Calculated properties

Crystal & System & Method & Remark & Result \\
\hline
N vacancy near the Si3N4/polar-Al0.25Ga0.75N interfaces & 5.0 Å into the amorphous Si3N4 from interface 1, the metal face, (0001), of Al0.25Ga0.75N against Si3N4, at a site bonded to 3 Si & HISS & one site in one model; includes a wider rearrangement of the stack; its rebonding leaves an atom further out short of a bond; the same calculation in HSE06 missed its lab check & thermodynamic charge transition level ε(+3/+1) referenced to the Al0.25Ga0.75N valence band maximum 1.32 eV \\
N on O's site near the interface of Al2O3 on Al0.25Ga0.75N(0001) & 2.9 Å into the amorphous Al2O3 from interface 2, the N face, (000-1), of Al0.25Ga0.75N against Al2O3, at a site bonded to 3 Al & DFT-r2SCAN & one site in one model; the same calculation in HSE06 missed its lab check & thermodynamic charge transition level ε(0/-1) referenced to the Al0.25Ga0.75N valence band maximum 1.35 eV \\